DFT results

Within PBEsol on HSE06 geometries, the gallium vacancy (V$_{Ga}$) in 3C-GaP (charge -1, spin 1, about C3v symmetry, nucleus: P with 4 Ga at 2.36 to 2.37 Å, 3.91 Å from the atom with the most spin, mean of 3 alike) (remark: the isotropic part lacks core polarization; in a test radical the isotropic part was over 25% off the all-electron value) is found to have an isotropic hfcc a(³¹P) of 10.3 MHz and a ³¹P dipolar HFC A$_{dip}$ (A∥ = A$_{iso}$ + 2A_dip) of 6.13 MHz.

A Mo atom (in CH3Cl3MoO; bonded to O and 3 Cl, and to 2 O of the surface) of the adsorbed product of the step O-MoCl4* + MeOH → O-MoCl3(OMe)* + HCl (earlier: MoCl5 binds at O-H and loses Cl as HCl) on α-cristobalite SiO$_{2}$(101) surface with 4.9 single silanol groups per nm² (0.61 nm⁻² coverage) was studied in r2SCAN on r2SCAN+rVV10 geometries (remark: the product may have lower forms), where its initial-state Bader charge of Mo (no core hole) equals 2.34 e, its Bader atomic charge q(Mo) in the core-hole final state, hole charge counted equals 2.06 e, its ground-state local spin moment of Mo equals 0.83 μ_B, its Mo local spin moment in the core-ionized state equals 0.72 μ_B and its adsorbate Bader electron gain in the core-hole state (overstates charge transfer) equals 0.37.

the splitting of an adsorbed C$_{2}$H$_{6}$ molecule into 2 CH$_{3}$ adspecies on Si/Ti-terminated Ti$_{5}$Si$_{3}$(0001) was studied in r2SCAN+rVV10//rev-vdW-DF2 (remark: the same calculation in rev-vdW-DF2 missed its lab check; run without spin, with rev-vdW-DF2's change with spin added; the program warned about an electronic state), where its E$_{TS}$ − E$_{IS}$, with the adsorbed reactant as initial state equals 1.82 eV and its apparent activation energy relative to the gas-phase reactant equals 1.40 eV.

Within HSE06 (partly with r2SCAN force constants) + T-matrix, phosphorus at the beryllium position (P$_{Be}$) in wurtzite BeO (defect charge of +3) (remark: not checked against measurements; the defect's scattering is probably a little low; a weak resonance can come from the cell's size; from a small supercell, whose images affect the defect strongly; the force constants are rough) is found to have a resonant frequency of phonon–defect scattering of 7.4 THz.